DFT results

crystal & symmetry & system & theory & remark & result \\
\hline
Cd3Zn3S4Se2 & C2 & (100) surface, 18.1 Å film & r2SCAN & - & electron affinity 4.12 eV \\
BaMg2Au & Cmcm & - & PET-OMAD-S (machine-learned potential) & - & volume 27.2 Å³/atom \\
VCo3 & P63/mmc & (0001) surface, 18.0 Å film & PBEsol & doubtful & density of states within about 0.2 eV of the Fermi level 0.933 states/eV per atom; spin polarisation near the Fermi level -21.45 %; largest spin moment on one atom 1.151 μB \\
intermetallic La2Ni4InGa3 & #115 & neutral Ga-on-Ni antisite defect (site 2 of 3), 30-atom cell, from the pure elements & LDA & doubtful: it includes the strain energy of another functional's geometry & formation energy -0.20 eV \\